monoclinic ZrO2 (space group P21/c), Ru on Zr's site, net spin 1 μB at charge -3 and 0 μB at charge -4, in a metastable form at charge -3 | DD-r²SCAN (remark: one charge is never the lowest (negative U); a lower electronic state was found; one vibration describes it poorly; such values missed their lab check) | Huang–Rhys factor in charge state -3, starting from the geometry of charge state -4 54 | effective vibrational energy ħΩ of the charge -3 state along the -3/-4 configuration coordinate 29 meV | Huang–Rhys factor in charge state -4, starting from the geometry of charge state -3 53 | effective vibrational energy ħΩ of the charge -4 state along the -3/-4 configuration coordinate 28 meV
formation of [Co(C4H4O6)(H2O)4]⁺ from [Co(H2O)6]³⁺ and C4H4O6²⁻ in aqueous solution with release of 2 H2O, ligand, in any protonation state: L-tartrate | r²SCAN-D4/SMD//B3LYP-D4 with 12 explicit outer waters (remark: the same calculation in ωB97M-V/SMD missed its lab check; the method's mean absolute error on like measurements is 1.9 log units) | log10 of the stability constant at 25 °C 14.1
monoclinic (P21/c) ZrO2 with Si on 6.25% of the cation sites, with the dopants filling adjacent cation planes in turn, normal to the polar phase's c axis, stress-free, Zr30Si2O64 cell | r²SCAN+rVV10 (remark: not checked against measurements; the monoclinic phase is strongly distorted) | mean electronic dielectric constant 4.73
amorphous InGaZnO4 (cooled at 270 K/ps), O atom (bonded to 1 In and 2 Ga at 1.92 to 2.17 Å), defect-free, quenched sample 8 | r²SCAN with semicore states (remark: such values missed their lab check; a learned potential made the glass) | C_Q(¹⁷O) 3.01 MHz